With optB86b-vdW, we obtain for the niobium cobalt silicide NbCoSi in #166 (remark: doubtful: it includes the strain energy of another functional's geometry) an energy of formation of -0.18 eV per atom. With GGA-PBEsol, we obtain for the lithium cadmium aluminum telluride LiCdAlTe3 in #8 a mean electron mass of 0.18 electron masses.